MnO4Sn in Cmmm, No. 65
functional: LDA+U
largest spin moment on one atom: 2.999 μB

K2Mn2Sn2O7 in P-31m
functional: r2SCAN
largest spin moment on one atom: 4.520 μB